Computed values

1. amorphous HfO$_2$ with 6.7 OH/nm², H2O adsorbed on a full inhibitor layer of butanoic acid (bound by nPrCOOH + OH* → C4H7O2* + H2O; 5.0 per nm²), 1.19 nm² cell: transition-state theory on ωB97M-V//r2SCAN+rVV10 (remark: r2SCAN+rVV10 missed its lab check on layers' densities and losses; one patch of a glass that a learned potential made) Arrhenius activation energy of molecular desorption (250 °C) 0.75 eV, log10 of the rate constant of molecular desorption in s⁻¹ (150 °C) 7.7, log10 of the rate constant of molecular desorption in s⁻¹ (250 °C) 9.4, log10 of the rate constant of molecular desorption in s⁻¹ (350 °C) 10.6, log10 of the rate constant of molecular desorption in s⁻¹ (450 °C) 11.4
2. bare W(110), dimethylbis(methylcyclopentadienyl)hafnium adsorbed on a full inhibitor layer of acetylacetone (enol) (bound by Hacac → C5H7O2* + ½ H2; 2.7 per nm²), 1.48 nm² cell: transition-state theory on r2SCAN+rVV10 (remark: not checked against measurements; with estimated vibrations) Arrhenius activation energy of molecular desorption (250 °C) 0.58 eV, log10 of the prefactor of molecular desorption in s⁻¹ (250 °C) 18.4, log10 of the rate constant of molecular desorption in s⁻¹ (150 °C) 11.4, log10 of the rate constant of molecular desorption in s⁻¹ (250 °C) 12.7
3. bare Ru(0001), bis(ethylcyclopentadienyl)ruthenium adsorbed on a full inhibitor layer of (diethylamino)trimethylsilane (bound by SiMe3(NEt2) → SiC7H18N* + ½ H2; 1.9 per nm²), 1.57 nm² cell: transition-state theory on r2SCAN+rVV10 (remark: not checked against measurements; with estimated vibrations) Arrhenius activation energy of molecular desorption (250 °C) 0.55 eV, log10 of the prefactor of molecular desorption in s⁻¹ (250 °C) 18.2, log10 of the rate constant of molecular desorption in s⁻¹ (150 °C) 11.7, log10 of the rate constant of molecular desorption in s⁻¹ (250 °C) 13.0
4. α-cristobalite SiO2(101) with 4.9 Cl per nm², bis(cyclopentadienyl)ruthenium adsorbed, 1.63 nm² cell: transition-state theory on ωB97M-V//r2SCAN+rVV10 (remark: not checked against measurements) Arrhenius activation energy of molecular desorption (250 °C) 0.46 eV, log10 of the rate constant of molecular desorption in s⁻¹ (150 °C) 10.7, log10 of the rate constant of molecular desorption in s⁻¹ (250 °C) 11.8, log10 of the rate constant of molecular desorption in s⁻¹ (350 °C) 12.5, log10 of the rate constant of molecular desorption in s⁻¹ (450 °C) 13.0
5. pristine Mo(110), MoCl5 adsorbed on a full inhibitor layer of (dimethylamino)dimethyl(octyl)silane (bound by SiMe2(nOct)(NMe2) → SiC12H28N* + ½ H2; 2.6 per nm²), less one molecule per cell,, 1.54 nm² cell: transition-state theory on rev-vdW-DF2//r2SCAN+rVV10 (remark: not checked against measurements; the inhibitors move aside, over an unknown barrier; with estimated vibrations) Arrhenius activation energy of molecular desorption (400 °C) 6.21 eV, log10 of the rate constant of molecular desorption in s⁻¹ (250 °C) -41.8, log10 of the rate constant of molecular desorption in s⁻¹ (400 °C) -28.4, log10 of the rate constant of molecular desorption in s⁻¹ (550 °C) -20.0
6. non-crystalline RuO$_2$ skin on Ru(0001) carrying 3.8 OH groups per nm² (native oxide of ruthenium, modelled), tetrakis(dimethylamido)hafnium adsorbed on a full inhibitor layer of pyridine (bound by pyridine → pyridine*; 1.9 per nm²), 1.57 nm² cell: transition-state theory on r2SCAN+rVV10 (remark: not checked against measurements; one patch of a glass that a learned potential made; the reference layer relaxed to a lower form; with estimated vibrations) Arrhenius activation energy of molecular desorption (250 °C) 1.51 eV, log10 of the prefactor of molecular desorption in s⁻¹ (250 °C) 22.2, log10 of the rate constant of molecular desorption in s⁻¹ (150 °C) 4.2, log10 of the rate constant of molecular desorption in s⁻¹ (250 °C) 7.6, log10 of the rate constant of molecular desorption in s⁻¹ (350 °C) 10.0
7. O-terminated TiN(111) with 1 ML O on the sites of the next N layer and H on 1/3 of the O atoms, dicarbonyl(cyclopentadienyl)cobalt adsorbed, 0.93 nm² cell: transition-state theory on rev-vdW-DF2//r2SCAN+rVV10 (remark: not checked against measurements) Arrhenius activation energy of molecular desorption (250 °C) 0.72 eV, log10 of the rate constant of molecular desorption in s⁻¹ (150 °C) 9.1, log10 of the rate constant of molecular desorption in s⁻¹ (250 °C) 10.7, log10 of the rate constant of molecular desorption in s⁻¹ (350 °C) 11.8, log10 of the rate constant of molecular desorption in s⁻¹ (450 °C) 12.6
8. 4H-SiC(0001), with one OH on each top Si atom, bis(cyclopentadienyl)ruthenium adsorbed, 0.98 nm² cell: transition-state theory on r2SCAN+rVV10 (remark: not checked against measurements; on the hexagonally stacked one of this polytype's two terraces) Arrhenius activation energy of molecular desorption (250 °C) 0.45 eV, log10 of the prefactor of molecular desorption in s⁻¹ (250 °C) 16.3, log10 of the rate constant of molecular desorption in s⁻¹ (150 °C) 10.9, log10 of the rate constant of molecular desorption in s⁻¹ (250 °C) 11.9, log10 of the rate constant of molecular desorption in s⁻¹ (350 °C) 12.6, log10 of the rate constant of molecular desorption in s⁻¹ (450 °C) 13.1
9. θ-phase TaN(0001) capped by one monolayer of NH in the next N positions, MoF6 adsorbed, 0.89 nm² cell: transition-state theory on optB88-vdW//r2SCAN+rVV10 (remark: not checked against measurements; includes a rearrangement of the surface; its electronic state is in doubt) Arrhenius activation energy of molecular desorption (250 °C) 1.35 eV, log10 of the rate constant of molecular desorption in s⁻¹ (150 °C) 0.4, log10 of the rate constant of molecular desorption in s⁻¹ (250 °C) 3.5, log10 of the rate constant of molecular desorption in s⁻¹ (350 °C) 5.6, log10 of the rate constant of molecular desorption in s⁻¹ (450 °C) 7.1
10. β-Si3N4(0001) with 6.0 OH and 6.0 NH per nm², carrying the product of O-H* + RuCp2 → O-Ru(C5H5)* + CpH, H2 adsorbed, 1.50 nm² cell: transition-state theory on HSE06-D3(BJ)//r2SCAN+rVV10 (remark: not checked against measurements; the slab has a lower form) Arrhenius activation energy of molecular desorption (250 °C) 0.54 eV, log10 of the rate constant of molecular desorption in s⁻¹ (150 °C) 8.9, log10 of the rate constant of molecular desorption in s⁻¹ (250 °C) 10.1, log10 of the rate constant of molecular desorption in s⁻¹ (350 °C) 10.9, log10 of the rate constant of molecular desorption in s⁻¹ (450 °C) 11.5